Crystal  System  Functional  Remark  ¹⁷O C_Q [MHz]
InGaZnO4 (amorphous, low density, 5.53 g/cm³)  O atom (bonded to 1 In, 1 Ga and 1 Zn at 1.87 to 2.09 Å), non-defective cell, melt-quench realization 1  r2SCAN with semicore states  such values missed their lab check; a learned potential made the glass  3.94